Calculated properties

formula  symmetry  case  method  surface energy [J/m²]
rhombohedral La₂Zr₃Zn₂(11-20) surface  R3m  12.7 Å thin film  DFT (PBEsol)  1.27